First-principles data

crystal, symmetry, theory, remark, net magnetization [Bohr magnetons per atom]
triclinic B₂O₃ (boron oxide), P1, r2SCAN0, -, 0.00
Ag2PtI6, P-31m, r2SCAN+D4, -, 0.00
orthorhombic In₂Na, Imma, r2SCAN meta-GGA, -, 0.00
CdGeSeBr2, Cmcm, r2SCAN+rVV10, -, 0.00
tetragonal ZnCuRbS₂, I4̄m2, HSEsol, -, 0.00
cubic CsF₂, Pa3̄, r2SCAN meta-GGA, -, 0.33
orthorhombic Mg₂LiSi, Cmcm, DFT (PBE), -, 0.00
SrNiF6, R-3m, r2SCAN+rVV10, -, 0.00
Na5Pd3Pb4, P-62m, r2SCAN meta-GGA, -, 0.00
tetragonal Rb₃Cs₇Se₅, I4̄m2, DFT (PBE), -, 0.00
orthorhombic GaTaO₄ (gallium tantalate), Cmmm, r2SCAN meta-GGA, -, 0.00
rhombohedral TlOCl (thallium oxychloride), R3̄m, r2SCAN+rVV10, -, 0.00
rhombohedral Mn₂Rb₃F₉, R3̄m, r2SCAN+U+rVV10, the magnetic order is undecided, 0.57
tellurobismuthite (bismuth telluride), -, r2SCAN+rVV10, -, 0.00
tetragonal FeMnLi₂O₄, I4̄m2, r2SCAN meta-GGA, -, 0.00
orthorhombic NiMnGe, -, r2SCAN+rVV10, -, 1.09
monoclinic FeOF (iron oxyfluoride), Cm, HSE06 hybrid DFT, -, 0.00
monoclinic Sr₂FeWO₆ (strontium iron tungstate), C2/m, r2SCAN+U, -, 0.00
cubic MoTeI, F4̄3m, rev-vdW-DF2, -, 0.00
orthorhombic W₂Pa₂O₁₁, Cmm2, r2SCAN meta-GGA, -, 0.00
orthorhombic Mg(OH)₂ (magnesium hydroxide), Pmn2₁, r2SCAN+rVV10, -, 0.00
monoclinic Co₆H, C2/m, r2SCAN meta-GGA, -, 1.57
hexagonal MgK₂SbI, P6₃/mmc, optB86b-vdW, -, 0.00
Eu(OH)Cl, P3m1, DFT (PBE), -, 1.75
monoclinic YKGeS₄, P2₁, HSEsol, -, 0.00
CoF3, I4/mcm, r2SCAN+U, -, 0.00
triclinic MoNb₂K₂O₉, P1, r2SCAN meta-GGA, -, 0.00
orthorhombic SnMgLi₂S₄, Pna2₁, r2SCAN meta-GGA, -, 0.00
orthorhombic Zn₃Na₂Te₄, Ibam, r2SCAN+rVV10, -, 0.00
tetragonal PdKF₃, I4/mcm, r2SCAN meta-GGA, -, 0.00
monoclinic V₃F₇, C2/c, r2SCAN+rVV10, -, 0.00
K4LiBO4, I222, DFT (PBE), -, 0.00